* corundum (Al₂O₃), nearest-neighbor Ga_Al–Hᵢ pair, total magnetic moment 1 μB for q = -2 and 0 μB for q = -3, metastable configuration at q = -3: r2SCAN meta-GGA (remark: the pair isn't bound at some charges; one charge would lose its carrier to a band; such values missed their lab check) E_rel (q = -2, from the q = -3 geometry) 1.45 eV, Huang–Rhys factor S for relaxation in charge state -2 from the geometry of charge state -3 22, accepting-mode phonon energy ħΩ for charge state -2, along the -2/-3 configuration coordinate 58 meV, accepting-mode phonon energy ħΩ for charge state -3, along the -2/-3 configuration coordinate 55 meV, emission bandwidth at 0 K for hole capture by a center of charge -3 0.76 eV
* monoclinic HfO2 (P21/c), Lu on Hf's site next to Lu on Hf's site, net spin 1 μB at charge +1 and 0 μB at charge 0: r2SCAN meta-GGA (remark: one charge would lose its carrier to a band; from an extrapolated curve; such values missed their lab check) E_rel (q = +1, from the q = 0 geometry) 0.64 eV, Huang–Rhys factor S for relaxation in charge state +1 from the geometry of charge state 0 25